Crystal; System; Functional; Remark; Lowest segregation energy relative to the same kind of site in bulk CoSi2 (negative if bound) [eV]
Cl substituting for Si at the Σ3 (112)[1-10] symmetric tilt grain boundary in fluorite CoSi2; 0.96 solute atoms/nm²; RPBE; not checked against measurements; -1.09